Calculations on thermal atomic layer deposition of MoSi2 from Mo(PF3)6 followed by Si3H8 on the Mo/Si-terminated (110) surface of tetragonal MoSi2 (doses: 10 Pa for 2 s then 100 Pa for 10 s, with 5 s purges) with a mean-field microkinetic model on r2SCAN+rVV10//rev-vdW-DF2 (worse than guessing on published processes) (remark: this model missed its lab check; no growth of MoSi2; that may be false, as this functional puts deposition too far uphill) yield a net Mo growth per cycle (100 °C) of 0.00 atoms/nm², a net Si growth per cycle (100 °C) of 0.00 atoms/nm², a net Mo growth per cycle (200 °C) of 0.00 atoms/nm², a net Si growth per cycle (200 °C) of 0.00 atoms/nm², a net Mo growth per cycle (300 °C) of 0.00 atoms/nm² and a net Si growth per cycle (300 °C) of 0.00 atoms/nm².

Calculations on CuI* → Cu* + I*, θ-CuAl2(001), Al-terminated, 21.9 Cu·nm⁻² pre-adsorbed (slab cell with a surface area of 1.46 nm²) with r2SCAN+rVV10//rev-vdW-DF2 (remark: this method puts whole depositions too far uphill; the surface itself rearranges; the layer rearranges into a lower form than its reference; an adsorbed state may be short-lived; it may split as it lands; the layer has a lower arrangement that the search missed; the layer is metastable; the products may have a lower form, or attract) yield a reaction energy (each species adsorbed separately) of 0.58 eV.

Calculations on N at a subsurface interstitial site of Si-terminated NbSi2(10-12) (most stable subsurface site within 2.15 Å of the surface, 1.0 N per nm²) with BEEF-vdW on rescaled rev-vdW-DF2 geometries (remark: the same calculation in rev-vdW-DF2 missed its lab check on pure metals) yield an absorption energy (N taken from gaseous NH3 minus 3/2 H2, negative if exothermic) of 1.13 eV and an energy relative to N on the surface of 1.41 eV.

Calculations on the reaction Ni(tmeda)Cl2* → Ni(tmeda)Cl* + Cl* on Al/Ni-terminated NiAl(110) precovered with 7.3 CH3 per nm² (1.64 nm² cell, tmeda: tetramethylethylenediamine) with r2SCAN+rVV10//rev-vdW-DF2 (remark: the same calculation in rev-vdW-DF2 missed its lab check on clean surfaces' barriers; only an estimate, as no saddle converged; may be bound too weakly, as this method favours another spin; it binds differently on the clean surface) yield an energy of the transition state less that on the clean surface, both relative to the gas of 0.94 eV.

Calculations on a loss peak (mostly the O-H stretch of hydrogen-bonded OH bonded to Si) in the infrared difference spectrum (after less before, reacting groups only, field normal to the surface, 20 cm-1 line width) of the step O-H* + Hf(NMe2)4 → O-Hf(NMe2)3* + HNMe2 on (0001) surface of β-Si3N4 bearing 6.0 OH and 6.0 NH per square nanometer (1.5 nm² per periodic cell) with r2SCAN+rVV10 (remark: such values missed their lab check in r2SCAN+rVV10; the product may have lower forms) yield a harmonic wavenumber of 3610 cm-1.

Calculations on a single Si adatom on bare GaAs(110) with transition-state theory on HSE06//r2SCAN+rVV10 with r2SCAN+rVV10's prefactor (remark: the same calculation in r2SCAN+rVV10 missed its lab check on barriers; the adatom is metastable, as it's lower once it enters or rearranges the surface) yield a rate per path of hopping in the second easiest direction (25 °C) of 4.1e-05 s⁻¹, a rate per path of hopping in the second easiest direction (100 °C) of 0.11 s⁻¹, a rate per path of hopping in the second easiest direction (250 °C) of 900 s⁻¹ and a rate per path of hopping in the second easiest direction (400 °C) of 130000 s⁻¹.

Calculations on solid C3H6AsN (SMILES C[As](C)C#N) (molecular solid, space group: P-1, formula units per primitive cell: 2) with r2SCAN+rVV10//rev-vdW-DF2 (remark: the same calculation in rev-vdW-DF2 missed its lab check on differences between like compounds) yield a static sublimation energy (no vibrations) of 75.6 kJ/mol and a sublimation enthalpy at 298 K of 70.5 kJ/mol.

Calculations on a Ga atom (bonded to 5 O; 3.90 Å from the defect) at an O vacancy (charge +2; the missing O was bonded to 3 Ga; nearest metals Ga at 2.7 Å, Ga at 2.7 Å, Ga at 3.3 Å, Zn at 3.3 Å and Ga at 3.3 Å) in amorphous gallium-zinc oxide (2:1 Ga:Zn) with r²SCAN (remark: not checked against measurements; a learned potential made the glass; without the cell's charged background, about 0.2 eV higher per unit of positive charge; with the core hole its sign may differ) yield an initial-state Ga 1s binding-energy shift (relative to its element's mean in the defect-free film) of -0.40 eV and an initial-state Ga 1s binding-energy shift (relative to the same atom without the defect) of -0.04 eV.